DFT results

- InBN2 (P-4m2): PBEsol directionally averaged hole effective mass (harmonic mean) 0.294 m_0, G_VRH 114.5 GPa, Young's modulus (Voigt–Reuss–Hill average) 292.6 GPa, elastic constant C11 399.8 GPa, elastic constant C12 73.44 GPa
- KRbH2 (No. 160): AM05 (remark: doubtful) directionally averaged hole effective mass (harmonic mean) 1.064 m_0